Calculated properties

## RhZnYGe2 (100) (I-4m2), 6.0 Å thick
DFT (LDA) results
surface energy: 1.65 J/m²

## GaAl6PAs6 (R3m)
DFT (r2SCAN) results
lattice constant a: 3.994 Å
lattice constant c: 68.51 Å